DFT results

Cs2SnGeF2Br4 (space group Pm)
functional: r²SCANh+SOC
remark: doubtful: the cell and its end members may not have kept one structure
excess enthalpy over a mechanical mixture of P21/m CsSnFBr2 and P21/m CsGeFBr2: 1.583 meV per atom